We ran r2SCAN on Sn<sub>6</sub>Mn<sub>6</sub>Lu (P6/mmm) and found that its V<sub>zz</sub>(Lu) is 1.90 ×10²¹ V/m², its EFG asymmetry (Lu) is 0.94, its magnitude of the Lu quadrupole coupling constant is 160 MHz, its max. NQR freq. (Lu) is 31.0 MHz, its V<sub>zz</sub>(Mn) is -4.07 ×10²¹ V/m² and its EFG asymmetry (Mn) is 0.58.